Au4ScZn3 (No. 123), neutral Sc-on-Au antisite defect, pure-element reservoirs, 32-atom supercell / GGA-PBEsol / E_f -0.08 eV